Cr0.75Ni0.25B (Cmcm), random alloy by r²SCAN -> ΔHf -0.3 eV/atom
Zr5Ge0.75Pt2.25 (P63/mcm), random mixed crystal by r²SCAN -> ΔHf -0.9 eV/atom